DFT results

optB88-vdW predicts that a 2D sheet of Pt₂S₂Se₄Zr (Cm) (N = 4 layers) has a calculated minimum direct band gap of 0.937 eV.
HSE06 predicts that the (0001) surface plane of MgNiO₃ (R3̄) (d_slab = 13.5 Å) has a calculated minimum direct band gap of 2.789 eV.
HSE06 gives the (1 1 0) surface plane of lithium zinc orthogermanate (Li₂ZnGeO₄) (Pmn2₁) (d_slab = 8.2 Å) a calculated minimum direct band gap of 4.823 eV.
MS2 gives the (1 1 0) surface plane of calcium pyrotantalate (Ca₂Ta₂O₇) (C2/m) (d_slab = 16.3 Å) a calculated minimum direct band gap of 4.358 eV.